[PBEsol] CuInS2 (Pna21), (010) surface, 11.6 Å film: ionisation energy = 5.10 eV; vs lab value: CuInS2 (I-42d): ionisation energy 5.05 eV
[PBEsol] BaMg2AuZn (I4mm): density of states N(E) averaged over approximately E_F ± 0.4 eV = 0.635 states/eV per atom
[OFR2] Ti8Al2C3N3 (P-3m1), Ga_Al defect, with 12.5% gallium: density of states N(E) averaged over approximately E_F ± 0.4 eV = 0.326 states/eV per atom
[LDA] (010) Cs2Se surface (Fdd2), 4.8 Å slab: calculated E_g = 1.54 eV